Computed values

Task: estimate the PET-MAD-S 1.6 (machine-learned potential) result for Al replacing Zn in tetragonal NbPt9Zn2 [P4/mmm] (sublattice concentration 1/4).
Answer: energy of substitution -1.19 eV

Q: What does MACE-MPA-0 (machine-learned potential) give for the (11-20) face of hexagonal Hf6ZrTi2 [P6/mmm] (9.7 Å thin film)?
A: The surface energy γ is 1.66 J m-2.

Q: What does r²SCAN give for a neutral Ti vacancy (site 2 of 2) in Zr2Ti4MoN7 [P-1] (42-atom cell)?
A: The density of states within about 0.4 eV of the Fermi energy is 0.386 states/eV per atom.

Task: estimate the HSE06 result for a neutral Si vacancy (site 4 of 5) in monoclinic Pt7PdGe3Si5 [Pm] (relative to the pure elements, supercell of 32 atoms) (remark: doubtful: it includes the strain energy of another functional's geometry).
Answer: ΔE_f 1.18 eV

Q: What does BEEF-vdW give for the (100) face of monoclinic CdHgZnS3 [P21] (6.0 Å thin film) (remark: doubtful: it includes the strain energy of another functional's geometry)?
A: The surface energy γ is 0.34 J m-2.

Q: What does BEEF-vdW give for a neutral Ir vacancy in B2 ScIr (supercell size: 32 atoms) (remark: doubtful: the moment doesn't fit the electron count, so bands are partly filled on this k-mesh)?
A: The net spin magnetisation per cell is 1.226 Bohr magnetons and the highest spin moment of any atom is 0.043 Bohr magnetons.

Task: estimate the LDA result for trigonal Nb3VN4 [P3m1].
Answer: density of states within about 0.2 eV of the Fermi energy 0.421 states/eV per atom

Q: What does PBEsol give for tetragonal Ca4GeTe5 [I4]?
A: The volume per atom is 30.4 A^3/atom.

Q: What does WC give for Na3LiB4C4 [P-6m2] (remark: doubtful: it includes the strain energy of another functional's geometry)?
A: The mixing energy relative to NaBC and LiBC in the P-6m2 structure is 19.36 meV atom⁻¹.

Task: estimate the PBEsol result for tetragonal Fe3Pt2Ni [P4/mmm].
Answer: lowest optical phonon frequency at Γ (imaginary shown as negative) 69.33 cm-1

Task: estimate the PBEsol result for the (010) face of monoclinic lead hafnium oxide (PbHfO3) [P21/m] (6.9 Å thin film).
Answer: surface energy γ 0.83 J m-2

Task: estimate the r²SCAN+rVV10 result for Cr replacing Ga in tetragonal Ga2Se2Te [I41md] (sublattice concentration 1/16).
Answer: net spin magnetisation per cell 3 Bohr magnetons and highest spin moment of any atom 3.022 Bohr magnetons

Q: What does rVV10+SOC give for the (100) face of tetragonal CoAlGe [P4/nmm] (11.7 Å thin film)?
A: The net magnetization is 0.04 Bohr magnetons per atom.

Q: What does r²SCAN give for a neutral Sb vacancy in tetragonal Ba4SbTe2Br [I4/mmm] (supercell size: 40 atoms)?
A: The average outward displacement of the defect's nearest neighbors is 0.048 Å and the largest displacement of a host atom is 0.080 Å.

Q: What does r²SCAN give for a neutral Zn vacancy in CdZn2STe2 [C222] (24-atom cell)?
A: The average outward displacement of the defect's nearest neighbors is 0.016 Å and the largest displacement of a host atom is 0.159 Å.

Task: estimate the r²SCAN result for Te substituting for W in hexagonal WSi2 [P6222] (1 in 9).
Answer: calculated HOMO-LUMO energy gap ΔE_HL 0.000 eV

Task: estimate the HSE06 result for a neutral Nb antisite on the Al site (next to 6 Al and 6 Nb) in hexagonal TiNbAlN [P-6m2] (relative to the pure elements, supercell of 32 atoms) (remark: doubtful: it includes the strain energy of another functional's geometry).
Answer: ΔE_f 0.90 eV

Q: What does LAK give for monoclinic Ge5Si9C2 [Cm]?
A: The calculated HOMO-LUMO energy gap ΔE_HL is 0.000 eV.

Task: estimate the LDA result for monoclinic Zn2Ge2P3As [C2].
Answer: volume per atom 20.0 A^3/atom

Task: estimate the PBEsol result for rhombohedral KIrS2 [R-3m].
Answer: lowest optical phonon frequency at Γ (imaginary shown as negative) 109.1 cm-1

Q: What does LDA give for tetragonal AgAl3P2Te2 [P-4m2]?
A: The calculated bandgap energy is 0.51 eV.

Q: What does r²SCAN50 give for a neutral Mg antisite on the Hg site (site 1 of 2) in trigonal Mg3Hg2ZnTe6 [P3m1] (supercell size: 36 atoms)?
A: The calculated largest E_g near the Fermi energy is 3.517 eV and the calculated HOMO-LUMO energy gap ΔE_HL is 3.517 eV.

Task: estimate the HSE06 result for the (010) face of monoclinic Mn2Ta2O7 [C2/m] (8.9 Å thin film) (remark: not the ground state).
Answer: E_vac − E_VBM 6.58 eV

Q: What does BEEF-vdW give for I replacing Te in cubic Ir2AuTe4 [Fd-3m] (sublattice concentration 1/32) (remark: doubtful: it includes the strain energy of another functional's geometry)?
A: The energy of substitution is 0.39 eV.